Compound	Symmetry	Case	Theory	Remark	Result
D022 titanium trialuminide (100)	-	5.7 Å film	GGA-PBEsol	-	density of states within about 0.2 eV of the Fermi level 0.841 states/eV per atom
GaHf (11-20)	No. 187	6.2 Å film	r²SCAN	-	density of states within about 0.2 eV of the Fermi level 0.589 states/eV per atom
CaF2-type cobalt disilicide (111)	-	12.2 Å film	GGA-PBE	-	density of states within about 0.2 eV of the Fermi level 0.512 states/eV per atom
zirconium(IV) telluride	No. 164	sheet, 2 layers	DFT-LDA	-	density of states within about 0.2 eV of the Fermi level 0.317 states/eV per atom
AlIn₂P₂Sb (100)	No. 107	3.7 Å film	r²SCAN	doubtful	density of states within about 0.2 eV of the Fermi level 0.288 states/eV per atom
WGeSi	-	(001) film, about 12 Å thick ({110} on the underlying tetragonal axes)	r²SCAN	-	density of states within about 0.2 eV of the Fermi level 0.561 states/eV per atom
Bi₂Fe₂Rb (101)	No. 139	7.0 Å film	GGA-PBE	-	density of states within about 0.2 eV of the Fermi level 0.704 states/eV per atom; spin polarisation near the Fermi level 1.75 %; largest spin moment on one atom 2.749 μB
Pt2Si3	P63/mmc	(0001) surface, 12.1 Å film	rev-vdW-DF2	-	density of states within about 0.2 eV of the Fermi level 0.305 states/eV per atom
TaSSe	No. 11	sheet, 2 layers	r²SCAN+D3(BJ)	-	density of states within about 0.2 eV of the Fermi level 0.461 states/eV per atom
L10 NiCo (110)	No. 123	8.6 Å film	DFT-LDA	-	density of states within about 0.2 eV of the Fermi level 1.397 states/eV per atom; spin polarisation near the Fermi level -77.65 %; largest spin moment on one atom 1.812 μB
calcium ruthenium trioxide (100)	No. 62	5.5 Å film	r²SCAN	-	density of states within about 0.2 eV of the Fermi level 0.621 states/eV per atom
CdNiCoGe (110)	No. 99	6.0 Å film	DFT-LDA	-	density of states within about 0.2 eV of the Fermi level 0.830 states/eV per atom
YN	-	(001) film, about 7 Å thick, with In for the outermost Y	GGA-PBEsol	doubtful	density of states within about 0.2 eV of the Fermi level 0.289 states/eV per atom
MoWSi₄ (110)	No. 67	5.9 Å film	GGA-PBE	-	density of states within about 0.2 eV of the Fermi level 0.535 states/eV per atom
C14 Al₂Hf (10-10)	No. 194	9.0 Å film	GGA-PBEsol	-	density of states within about 0.2 eV of the Fermi level 0.498 states/eV per atom
SnTaZrS₆	No. 8	sheet, 1 layer	DFT-LDA	-	density of states within about 0.2 eV of the Fermi level 0.245 states/eV per atom